| Crystal | Symmetry | Case | Theory | Result |
|---|---|---|---|---|
| K2LiScBr6 | P4/mbm | - | mTASK | electron effective mass m* 0.83 m_e |
| TaFeP | Pnma | - | LAK | D(E) averaged from about 0.4 eV below to about 0.4 eV above EF 0.326 states/eV per atom |
| FeIr7 | Fm-3m | - | r2SCAN | cell volume per atom 14.0 Å³ per atom |
| AuTaBr6 | R-3 | 8 GPa | GLLB-SC | electron effective mass m* 0.86 m_e |
| Cr3Mo3Ge2 | R32 | - | LDA | D(E) averaged from about 0.2 eV below to about 0.2 eV above EF 0.681 states/eV per atom |
| In4Ga2Te3Se3 | P3m1 | - | r2SCAN+D3(BJ) | hole effective mass mh* harmonically averaged over directions 0.189 m_e |
| X2-Sc2SiO5 | C2/c | +1.5% biaxial strain in the (001) plane | PET-MAD-S 1.6+D3(BJ) (machine-learned potential) | cell volume per atom 11.7 Å³ per atom |
| SnZn4Se5 | I4/mmm | 10 GPa | PET-MAD-S 1.6 (machine-learned potential) | cell volume per atom 18.4 Å³ per atom |